{"formula": "oxygen on a monolayer of Os on Ag on Os(0001) at +4% strain", "xc": "PET-MAD (a learned potential)", "O adsorption energy at 1/4 ML [eV]": -5.20, "O adsorption energy from 1/4 to 1/2 ML [eV]": -3.78, "O adsorption energy from 1/2 to 1 ML [eV]": -3.02, "upright O vibration at 1/4 ML [cm⁻¹]": 428}
{"formula": "oxygen adsorbed on Re(0001) strained by +4.8%", "xc": "PET-MAD (a learned potential)", "O adsorption energy at 1/4 ML [eV]": -5.24, "O adsorption energy from 1/4 to 1/2 ML [eV]": -4.97, "O adsorption energy from 1/2 to 1 ML [eV]": -4.06, "upright O vibration at 1/4 ML [cm⁻¹]": 516}
{"formula": "oxygen on a monolayer of Co on Ni on Co(0001) at +1% strain", "xc": "r2SCAN (four layers)", "O adsorption energy at 1/4 ML [eV]": -2.98, "O adsorption energy from 1/4 to 1/2 ML [eV]": -1.91, "change in work function at 1/4 ML [eV]": 0.29, "upright O vibration at 1/4 ML [cm⁻¹]": 478}
{"formula": "O/Pd(1 ML)/Rh/Ru(0001)", "xc": "PET-MAD (a learned potential)", "O adsorption energy at 1/4 ML [eV]": -1.91, "O adsorption energy from 1/4 to 1/2 ML [eV]": -1.19, "O adsorption energy from 1/2 to 1 ML [eV]": 0.201, "upright O vibration at 1/4 ML [cm⁻¹]": 471}